{"compound": "AlN (aluminum nitride)", "system": "pair made of a Zn-for-Al substitution and a Hf-for-Al substitution, charge +1, spin 1/2, about Cs symmetry, nucleus: Al with 4 N at 1.89 to 1.90 Å, 2.89 Å from the atom with the most spin", "method": "DFT-HSE06", "remark": "the isotropic part lacks core polarization", "smallest-magnitude principal value of the ²⁷Al hyperfine tensor [MHz]": 6.59, "²⁷Al principal hyperfine constant Aii (middle in magnitude) [MHz]": 6.60, "largest-magnitude principal value of the ²⁷Al hyperfine tensor [MHz]": 7.82}
{"compound": "α-alumina", "system": "Ir-for-Al substitution, charge -3, spin 1/2, about C1 symmetry, nucleus: Al with 6 O at 1.89 to 2.08 Å, 2.56 Å from the atom with the most spin", "method": "DFT-HSE06", "remark": "this charge is never the stable one; the isotropic part lacks core polarization", "smallest-magnitude principal value of the ²⁷Al hyperfine tensor [MHz]": 23.4, "²⁷Al principal hyperfine constant Aii (middle in magnitude) [MHz]": 23.6, "largest-magnitude principal value of the ²⁷Al hyperfine tensor [MHz]": 36.5}